First-principles data

Crystal	Space group	System	Method	Conduction-band effective mass [m_e]
boron nitride	P$\bar{6}$m2	ultrathin sheet, 3 layers thick	GLLB-SC	0.54